## tetragonal CoMnN₂ [I-42d]
r2SCAN results
CIELAB lightness: 77
color coordinate a*: 2
CIE 1976 b* coordinate: 1
chroma (C*_ab): 2

## tetragonal CsIF₈ [P4/nmm]
r2SCAN + spin-orbit coupling results
electronic band gap at the r2SCAN+SOC level: 2.58 eV